Calculated properties

r2SCAN+rVV10 gives a free-standing rutile (P42/mnm) GeO2(001) slab with 9 cation layers (uncovered surfaces) (remark: this method missed its lab check) a cation interlayer relaxation Δd_1,2 vs. bulk (counted from the surface inward, top and bottom averaged) of -25.7 %, a cation interlayer relaxation Δd_2,3 vs. bulk (counted from the surface inward, top and bottom averaged) of 16.1 %, a cation interlayer relaxation Δd_3,4 vs. bulk (counted from the surface inward, top and bottom averaged) of -6.6 % and a cation interlayer relaxation Δd_4,5 vs. bulk (counted from the surface inward, top and bottom averaged) of 2.2 %.
PBE0-D3(BJ) predicts that gaseous LaCl3(NH3) has a d(La-Cl), centre to ligand of 2.606 Å, a d(La-N), centre to ligand of 2.603 Å, a q_IAO of the central La of 1.14 e and a Bader charge of the central La atom of 2.10 e.
transition-state theory on optB88-vdW//r2SCAN+rVV10 gives the reaction MoF6 → MoF5* + F* at a full inhibitor layer of trimethoxy(propyl)silane (bound by Si(nPr)(OMe)3 + H* → SiC5H13O2* + CH4O; 2.8 per nm²) on a-SiO2 with a surface OH coverage of 4.1 per nm² (1.45 nm² surface unit cell, gas-phase pressure of 10 Pa) (remark: not checked against measurements; an inhibitor lifts off the surface, over an unknown barrier; an unconfirmed saddle; includes a rearrangement of the surface; one patch of a glass that a learned potential made; the slab has a lower form; with estimated vibrations) a log10 of the rate constant from the adsorbed state in s⁻¹ at 400 °C of 0.0.
optB86b-vdW on r2SCAN geometries gives Ta migration by the vacancy mechanism in TaN in P-62m (self-diffusion, rich limits set by the pure elements or spontaneous vacancies, ignoring other compounds) (remark: the same calculation in r2SCAN missed its lab check; diffusion in real samples may be far faster) a diffusion activation energy at the equilibrium vacancy concentration under Ta-rich conditions of 6.24 eV and a diffusion activation energy at the equilibrium vacancy concentration under N-rich conditions of 3.56 eV.
LAK on r2SCAN geometries predicts that a Ga atom (bonded to 4 O; 2.11 Å from the defect) at an O vacancy holding one H (charge +1; as H on metal; the missing O was bonded to 2 Ga and 1 Zn; nearest metals Ga at 1.7 Å, Zn at 1.9 Å, Ga at 2.1 Å, Ga at 2.9 Å and In at 3.5 Å) in amorphous In-Ga-Zn oxide (In:Ga:Zn = 1:3:2) (remark: such values missed their lab check; a learned potential made the glass) has a ⁷¹Ga NMR quadrupolar coupling parameter C_Q of 24.4 MHz.
PBE0-D4//rev-vdW-DF2 gives solid C8H24O12Si8 (SMILES C[Si]12O[Si]3(C)O[Si]4(C)O[Si](C)(O1)O[Si]1(C)O[Si](C)(O2)O[Si](C)(O3)O[Si](C)(O4)O1) (R-3 phase, molecular solid, 1 formula unit in each primitive cell) (remark: the same calculation in rev-vdW-DF2 missed its lab check on differences between like compounds) a magnitude of the static lattice energy (vibrations neglected) of 157.3 kJ mol⁻¹, a Δ_subH at 298 K of 154.6 kJ mol⁻¹ and a D4 term of the sublimation energy excluding zero-point and thermal effects of 176.2 kJ mol⁻¹.
HSE06 on r2SCAN+rVV10 geometries gives a free-standing (001) film of 6 cation layers cut from polar orthorhombic (Pca21) HfO2 (polar axis c, with 1 × (NH2⁻ added on the positive face and H⁺ added on the negative face) per 26 Å² cell) (remark: not checked against measurements; rough, as the bare film leaves this phase) a formation energy per pair of surface charges from the clean film and NH3 (negative when energetically favoured) of 0.150 eV.
ωB97M-V/SMD//B3LYP-D4 gives the fourth transition state in the aqueous cleavage of the Si-N bond of Si(NH2)3-NHSiH3 (a cluster model of silicon nitride) by H3PO4 with H3O⁺ (3 further explicit waters, etchant at 1 mol/L, its parts already together, associative path; at this point: 2 H transfers) a Wiberg bond index (WBI) for the Si-N bond to the departing group of 0.68, an intrinsic atomic orbital partial charge on the central silicon atom of 1.72 e and a leaving N atom charge (IAO) of -1.19 e.